Computed values

VTa4S8 [Cm] by PBEsol (remark: doubtful: the cell and its end members may not have kept one structure) => energy of mixing from V5S8 and Ta5S8 in the C2/m structure 10.78 meV/atom
TaV4S8 [C2/m] by r2SCAN (remark: doubtful: the cell and its end members may not have kept one structure) => energy of mixing from V5S8 and Ta5S8 in the C2/m structure 28.15 meV/atom